DFT results

Q: What does r2SCAN+U+rVV10 give for CoMoPoO6 in P21212?
A: The average QTAIM atomic volume of Co is 9.7 Å^3, the average QTAIM atomic volume of Mo is 9.7 Å^3, the average QTAIM atomic volume of Po is 16.4 Å^3 and the average QTAIM atomic volume of O is 13.4 Å^3.

Q: What does r²SCAN give for LiAg4F7 in P1, No. 1?
A: The average QTAIM atomic volume of Li is 3.2 Å^3, the average QTAIM atomic volume of Ag is 16.2 Å^3 and the average QTAIM atomic volume of F is 12.8 Å^3.

Task: estimate the r²SCAN result for MgSn in R-3m, No. 166.
Answer: average QTAIM atomic volume of Mg 7.6 Å^3 and average QTAIM atomic volume of Sn 40.4 Å^3

Q: What does r²SCAN give for Mg4Ni3In8 in P-4m2, No. 115?
A: The average QTAIM atomic volume of Mg is 6.9 Å^3, the average QTAIM atomic volume of Ni is 19.8 Å^3 and the average QTAIM atomic volume of In is 27.7 Å^3.

Q: What does r2SCAN+rVV10 give for C8H12IN3 in P-1, No. 2?
A: The average QTAIM atomic volume of C is 9.4 Å^3, the average QTAIM atomic volume of H is 6.4 Å^3, the average QTAIM atomic volume of N is 15.2 Å^3 and the average QTAIM atomic volume of I is 57.8 Å^3.

Task: estimate the r2SCAN+rVV10 result for Na2Tl3AgCl6 in C2/m.
Answer: average QTAIM atomic volume of Na 9.2 Å^3, average QTAIM atomic volume of Tl 30.1 Å^3, average QTAIM atomic volume of Ag 20.0 Å^3 and average QTAIM atomic volume of Cl 30.6 Å^3

Task: estimate the r²SCAN result for Pd7Pt2 in P-31m, No. 162.
Answer: average QTAIM atomic volume of Pd 14.6 Å^3 and average QTAIM atomic volume of Pt 16.4 Å^3

Q: What does r²SCAN give for BaSn2F6 in C2/c, No. 15?
A: The average QTAIM atomic volume of Ba is 24.4 Å^3, the average QTAIM atomic volume of Sn is 25.6 Å^3 and the average QTAIM atomic volume of F is 14.9 Å^3.

Task: estimate the r²SCAN result for Nb4Mo3Ir in Pmmm, No. 47.
Answer: average QTAIM atomic volume of Nb 14.3 Å^3, average QTAIM atomic volume of Mo 17.9 Å^3 and average QTAIM atomic volume of Ir 21.4 Å^3

Q: What does r²SCAN give for Y10Al4Ge11 in C2/m, No. 12?
A: The average QTAIM atomic volume of Y is 16.6 Å^3, the average QTAIM atomic volume of Al is 17.2 Å^3 and the average QTAIM atomic volume of Ge is 27.3 Å^3.

Task: estimate the r2SCAN+rVV10 result for C6H10Cl4CuN8 in P2_1/c, No. 14.
Answer: average QTAIM atomic volume of Cu 10.8 Å^3, average QTAIM atomic volume of C 7.9 Å^3, average QTAIM atomic volume of N 12.0 Å^3, average QTAIM atomic volume of H 5.3 Å^3 and average QTAIM atomic volume of Cl 28.2 Å^3

Task: estimate the r²SCAN result for Co2HfGe in Fm-3m, No. 225.
Answer: average QTAIM atomic volume of Co 12.9 Å^3, average QTAIM atomic volume of Hf 12.4 Å^3 and average QTAIM atomic volume of Ge 15.6 Å^3

Q: What does r²SCAN give for VRhIr in Cmcm, No. 63?
A: The average QTAIM atomic volume of V is 9.0 Å^3, the average QTAIM atomic volume of Rh is 14.4 Å^3 and the average QTAIM atomic volume of Ir is 17.5 Å^3.

Task: estimate the r2SCAN+rVV10 result for C4H14F2N2O10P2U2 in P-1.
Answer: average QTAIM atomic volume of N 10.6 Å^3, average QTAIM atomic volume of H 5.3 Å^3, average QTAIM atomic volume of U 14.3 Å^3, average QTAIM atomic volume of C 7.9 Å^3, average QTAIM atomic volume of P 3.6 Å^3 and average QTAIM atomic volume of O 16.7 Å^3

Task: estimate the r²SCAN result for CaMg2Cu9 in R-3m.
Answer: average QTAIM atomic volume of Ca 12.8 Å^3, average QTAIM atomic volume of Mg 6.4 Å^3 and average QTAIM atomic volume of Cu 16.3 Å^3

Q: What does r²SCAN give for MgRh2Zn in P4/mmm, No. 123?
A: The average QTAIM atomic volume of Mg is 4.9 Å^3, the average QTAIM atomic volume of Rh is 19.6 Å^3 and the average QTAIM atomic volume of Zn is 11.5 Å^3.

Q: What does r²SCAN give for silver(II) fluoride in I4/mcm, No. 140?
A: The average QTAIM atomic volume of Ag is 15.4 Å^3 and the average QTAIM atomic volume of F is 12.9 Å^3.

Task: estimate the r2SCAN+rVV10 result for Ba12Pd5Cu in C2/m.
Answer: average QTAIM atomic volume of Ba 46.7 Å^3, average QTAIM atomic volume of Pd 42.7 Å^3 and average QTAIM atomic volume of Cu 41.4 Å^3

Task: estimate the r²SCAN result for CeNiB4 in I4/mmm, No. 139.
Answer: average QTAIM atomic volume of Ce 16.9 Å^3, average QTAIM atomic volume of Ni 11.2 Å^3 and average QTAIM atomic volume of B 8.4 Å^3

Task: estimate the r²SCAN result for SrMg6Zn2 in P4/mmm, No. 123.
Answer: average QTAIM atomic volume of Sr 21.4 Å^3, average QTAIM atomic volume of Mg 18.3 Å^3 and average QTAIM atomic volume of Zn 39.5 Å^3

Q: What does r²SCAN give for wadeite-type Rb2SnSi3O9?
A: The average QTAIM atomic volume of Rb is 25.1 Å^3, the average QTAIM atomic volume of Sn is 9.4 Å^3, the average QTAIM atomic volume of Si is 2.8 Å^3 and the average QTAIM atomic volume of O is 16.2 Å^3.

Q: What does r²SCAN give for SrNiPu2N4 in Cmcm, No. 63?
A: The average QTAIM atomic volume of Sr is 17.5 Å^3, the average QTAIM atomic volume of Ni is 10.7 Å^3, the average QTAIM atomic volume of Pu is 16.4 Å^3 and the average QTAIM atomic volume of N is 13.7 Å^3.

Q: What does r2SCAN+U give for perovskite sodium manganese trifluoride?
A: The average QTAIM atomic volume of Na is 8.3 Å^3, the average QTAIM atomic volume of Mn is 9.9 Å^3 and the average QTAIM atomic volume of F is 15.0 Å^3.

Task: estimate the r²SCAN result for CoIrAl2 in Fm-3m, No. 225.
Answer: average QTAIM atomic volume of Co 14.3 Å^3, average QTAIM atomic volume of Ir 27.1 Å^3 and average QTAIM atomic volume of Al 4.5 Å^3

Task: estimate the r²SCAN result for Sr5Pt2Au in I4/mcm.
Answer: average QTAIM atomic volume of Sr 23.4 Å^3, average QTAIM atomic volume of Pt 38.6 Å^3 and average QTAIM atomic volume of Au 54.7 Å^3

Task: estimate the r2SCAN+U result for PuVO5 in C2/c, No. 15.
Answer: average QTAIM atomic volume of Pu 15.0 Å^3, average QTAIM atomic volume of V 7.7 Å^3 and average QTAIM atomic volume of O 17.7 Å^3

Task: estimate the r²SCAN result for Zn3Ga2(SeO3)6 in P2_1/c, No. 14.
Answer: average QTAIM atomic volume of Zn 10.1 Å^3, average QTAIM atomic volume of Ga 7.1 Å^3, average QTAIM atomic volume of Se 15.2 Å^3 and average QTAIM atomic volume of O 14.1 Å^3

Task: estimate the r²SCAN result for Sc5Sb3N in P63/mcm.
Answer: average QTAIM atomic volume of Sc 11.9 Å^3, average QTAIM atomic volume of Sb 35.2 Å^3 and average QTAIM atomic volume of N 14.7 Å^3

Task: estimate the r²SCAN result for Nb4Ru5Ir4 in I4/m, No. 87.
Answer: average QTAIM atomic volume of Nb 12.3 Å^3, average QTAIM atomic volume of Ru 15.3 Å^3 and average QTAIM atomic volume of Ir 17.3 Å^3

Task: estimate the r²SCAN result for MgAg5Zn4 in P4/mmm, No. 123.
Answer: average QTAIM atomic volume of Mg 6.2 Å^3, average QTAIM atomic volume of Ag 20.1 Å^3 and average QTAIM atomic volume of Zn 13.3 Å^3

Q: What does r2SCAN+rVV10 give for AgTe4Se7 in Cm?
A: The average QTAIM atomic volume of Ag is 19.2 Å^3, the average QTAIM atomic volume of Te is 26.3 Å^3 and the average QTAIM atomic volume of Se is 29.0 Å^3.

Q: What does r²SCAN give for SrBe2N2 in I4/mcm, No. 140?
A: The average QTAIM atomic volume of Sr is 16.8 Å^3, the average QTAIM atomic volume of Be is 1.7 Å^3 and the average QTAIM atomic volume of N is 19.5 Å^3.